YGe2TaO8 in I-4 was studied in PBEsol, where its volume equals 11 Å³ per atom. Within r2SCAN, TaNb5N6 in P-62m is found to have a volume of 11 Å³ per atom. A (010) slab of monoclinic ordered In<sub>0.75</sub>Ga<sub>0.25</sub>P in Cm (film 8.2 angstroms in thickness) was studied in r2SCAN+rVV10, where its electron affinity equals 3.9 eV. hcp Y in P63/mmc was studied in LDA, where its density of states within about 0.4 eV of the Fermi level equals 1.713 states/eV per atom. Within MACE-MPA-0 (machine-learned potential), hexagonal Co<sub>3</sub>Ti<sub>3</sub>Si<sub>2</sub>Ge in P-6 is found to have a shear modulus (Hill average) of 75.17 GPa, a Young's modulus (Hill average) of 198.8 GPa, a highest zone-centre vibration of the computed cell of 409.5 cm⁻¹, a Poisson's ratio (Hill average) of 0.322, a longitudinal speed of sound in a polycrystal of 6.765 km/s and a transverse speed of sound in a polycrystal of 3.464 km/s. The (100) surface of Pd2GeSi in Pmn21 (6.9 Å film) was studied in PBEsol, where its surface energy equals 1.5 J/m². The (11-20) surface of Al2O3 in R3m (9.0 Å film) was studied in HSE06, where its calculated band gap equals 5.1 eV. Experiment gives bulk Al2O3 (phase not stated) a band gap of 8.7 eV. A (110) slab of tetragonal Sn<sub>4</sub>PbSe<sub>5</sub> in I4/mmm (film 12.0 angstroms in thickness) was studied in PBEsol, where its ionization energy equals 4.1 eV. Within PBE+D3(BJ), a two-dimensional structure of monoclinic Sn<sub>3</sub>S<sub>4</sub>Se<sub>2</sub> in Cm (2 monolayers) is found to have a mean distance to the nearest neighbour of 2.614 Å, a height between the outermost atoms of 9.033 Å and a mean spacing of the layers of 5.908 Å. The (0001) surface of Pb3Sn in P63/mmc (8.5 Å film) was studied in PBE, where its work function equals 3.9 eV. Within revTPSS, Mo substituting for Hf in HfTa2C3 in I4/mmm (1 in 5) is found to have a density of states within about 0.4 eV of the Fermi level of 0.303 states/eV per atom. Cd3HgSTe2Se in Cm was studied in r2SCAN, where its bulk modulus equals 46 GPa.